Si3N4(0001) (β phase, clean surface), band of the antisymmetric C-H stretch of CH3 bonded to C (6 modes per cell) at the reacting site after the step Hf(NEtMe)4 → Hf(NEtMe)3* + NEtMe*, 1.5 nm² cell | r2SCAN+rVV10 (remark: not checked against measurements; the product may have lower forms) | infrared intensity (per cell, field normal to the surface) 13 km/mol
gaseous Pt(CO), name: carbonylplatinum | r2SCAN-D4//ωB97X-D3(BJ) | adiabatic ionization energy 9.45 eV
Sn cluster with 6 atoms on H-covered Si(111), at one H per top Si atom, unreacted with the surface | rev-vdW-DF2 (remark: the same calculation in r2SCAN+rVV10 missed its lab check; the flat form isn't level) | energy of the heaped or upright form less the flat-lying form -1.29 eV
free-standing (001) slab of polar orthorhombic (Pca21) ZrO2 with 6 cation layers, polar axis c, with 1 × (NH2⁻ added on the positive face and H⁺ added on the negative face) per 27 Å² cell | HSE06 on r2SCAN+rVV10 geometries (remark: not checked against measurements; sensitive to the arrangement of H; the k-mesh can miss a band edge) | ionisation energy (polarization's positive face) 5.84 eV | ionisation energy (polarization's negative face) 7.19 eV | electron affinity (polarization's positive face) 1.20 eV | electron affinity (polarization's negative face) 2.54 eV | calculated band gap (counting any surface states) 4.64 eV
alpha-cristobalite SiO2(101) with a surface Cl concentration of 4.9 atoms nm⁻², aniline adsorbed, 1.63 nm² cell, gas at 10 Pa | transition-state theory on ωB97M-V//r2SCAN+rVV10 (remark: not checked against measurements) | log10 of the equilibrium fractional coverage by the intact molecule, ignoring reactions (250 °C) -8.5
Cr substitutional at the S site of freestanding single-layer 2H-MoS2 | r2SCAN+rVV10 (remark: such values missed their lab check) | transition level above valence band (+1/0) 0.28 eV | transition level below conduction band (+1/0) 1.48 eV | transition level relative to the vacuum level (+1/0) -5.88 eV | transition level above valence band (0/-1) 1.30 eV | transition level below conduction band (0/-1) 0.47 eV | transition level relative to the vacuum level (0/-1) -4.86 eV
amorphous Ga-Zn oxide (Ga:Zn = 5:1), Zn atom (bonded to 4 O at 1.91 to 2.06 Å), defect-free, quenched sample 2 | DFT (r2SCAN) (remark: such values missed their lab check; a learned potential made the glass) | quadrupole coupling C_Q of ⁶⁷Zn -24.8 MHz | field-gradient asymmetry η 0.77
gas-phase dissociative electron attachment e⁻ + Mo(allyl) → Mo⁻ + allyl | B2GP-PLYP-D3(BJ)//ωB97X-D3(BJ) (remark: not checked against measurements) | thermochemical threshold energy at 0 K 1.44 eV